## amorphous InGaZnO4, Zn atom (bonded to 4 O; 3.83 Å from the defect) at an O vacancy (charge +2; the missing O was bonded to 2 In and 1 Ga; nearest metals Ga at 2.4 Å, In at 2.5 Å, In at 2.5 Å, Ga at 3.0 Å and Zn at 3.1 Å)
DFT (r2SCAN) results
remark: such values missed their lab check; a learned potential made the glass
quadrupole coupling C_Q of ⁶⁷Zn: 28.7 MHz
field-gradient asymmetry η: 0.46